F/H-terminated AlN(10-10) (one F per surface Al, one H per surface N), etch step *AlF + *N + HF(g) + H2O(g) → *AlF-F + *N-H + H2O(g) (HF splitting its H-F bond over AlF and N, with H2O as the proton's relay), 0.93 nm² surface cell by r2SCAN+rVV10 (remark: not checked against measurements; a better way to the gas may need less) => energy required to desorb the volatile reaction product 0.73 eV
amorphous Al2O3, reaction Al-O + H2O → Al-OH + H-O of one molecule with one Al-O bond, at one 1.79 Å bond picked as typical, with the attacked Al bonded to 4 O, and the leaving O to 3 Al at angles of 125° and 134° to the bond by rev-vdW-DF2 on r2SCAN+rVV10 geometries (remark: the same calculation in r2SCAN+rVV10 missed its lab check on reaction energies; a learned potential made the glass; other bonds change too; the search is unsure in glasses with a metal; the attacked bond doesn't fully break) => ΔrE relative to the infinitely separated molecule and glass, negative if exoergic 0.70 eV
amorphous In-Ga mixed oxide with a molar In-to-Ga ratio of 3:1, In atom (bonded to 5 O and 1 H; to 5 O without the defect; 2.01 Å from the defect) at an O vacancy holding one H (charge -1; as H on metal; the missing O was bonded to 3 In and 1 Ga; nearest metals In at 2.0 Å, Ga at 2.1 Å, In at 2.5 Å, In at 3.3 Å and In at 3.6 Å) by DFT (r2SCAN) (remark: not checked against measurements; a learned potential made the glass; it may ionize in a larger cell; metals trap two of the electrons, and in HSE06 such forms are almost never as stable as charge +1; includes a lasting rearrangement of the glass; without the cell's charged background, about 0.2 eV higher per unit of positive charge; with the core hole its sign may differ) => initial-state In 1s core-level shift (CLS) from the mean In binding energy in the defect-free film 0.28 eV, change in the atom's initial-state In 1s binding energy on introducing the defect 0.34 eV
Al3 Zr4 (#191), interstitial zirconium, after kicking one aluminum atom out of its site by LAK + defect scattering theory (remark: not checked against measurements; less reliable, as a host atom has left its site) => Tr(Δρ0)/(3c) (c → 0) 105 μΩ cm per at.%